Calculated properties

| crystal | space group | case | experimental value | method | remark | E_vac − E_F [eV] |
|---|---|---|---|---|---|---|
| hexagonal NiFe intermetallic | P-6m2, No. 187 | (11-20) slab, film thickness 6.3 Å | - | GGA-PBE | - | 4.25 |
| orthorhombic CoNi2Si6 (cobalt nickel silicide) | Immm, No. 71 | (1 0 0) slab, film thickness 7.6 Å | - | r²SCAN | - | 5.00 |
| cubic Ni2AuSn intermetallic | Fm-3m, No. 225 | (1 1 0) slab, film thickness 6.5 Å | - | GGA-PBE | - | 4.78 |
| cubic MgLaHg2 intermetallic | Fm-3m, No. 225 | (1 1 0) slab, film thickness 10.5 Å | - | GGA-PBE | - | 3.53 |
| tetragonal HfBiZn intermetallic | P4/mmm, No. 123 | (1 1 0) slab, film thickness 4.6 Å | - | GGA-PBEsol | doubtful: the cells may differ in a second way, such as a distortion that only some of them made, so their differences needn't come from the stated change | 4.53 |
| ZrGa2-type Al2Ti | - | (1 0 0) slab, film thickness 7.8 Å | - | GGA-PBEsol | - | 4.28 |
| rhombohedral SbGaSe2Te | R3m, No. 160 | two-dimensional crystal, 2-layer-thick film | - | PBE+D3(BJ) | doubtful | 4.15 |
| trigonal FeCrSeTe | P3m1, No. 156 | (11-20) slab, film thickness 3.9 Å | - | GGA-PBEsol | - | 4.38 |
| orthorhombic nickel monosilicide (NiSi) | Pmmn, No. 59 | (0 1 0) slab, film thickness 4.9 Å | NiSi (Pnma): work function 4.84 eV (approximate value) | GGA-PBE | - | 4.61 |
| LiAg2Ge (lithium silver germanide) | - | film, in (110) orientation,, thickness: approx. 9 Å | - | SCAN | - | 4.31 |
| bismuth (Bi) | - | film, in (0001) orientation,, ~8 Å thick, outermost Bi replaced by Sn | - | PBE+SOC | - | 4.10 |
| orthorhombic Ir3Pt intermetallic | Pmmn, No. 59 | (0 0 1) slab, film thickness 10.9 Å | - | GGA-PBEsol | - | 4.97 |
| rhombohedral cobalt aluminide (CoAl) | R-3m, No. 166 | (10-10) slab, film thickness 5.4 Å | - | GGA-PBEsol | - | 4.30 |
| monoclinic NiAl5 intermetallic | C2/m, No. 12 | (1 0 0) slab, film thickness 6.7 Å | - | GGA-PBE | - | 4.11 |
| NbSSe | - | P-for-Se substitution in a sheet, x_P = 25% | - | WC | doubtful | 6.00 |
| monoclinic PdAuSn6Bi2 intermetallic | P2, No. 3 | (0 0 1) slab, film thickness 17.6 Å | - | r²SCAN | - | 4.11 |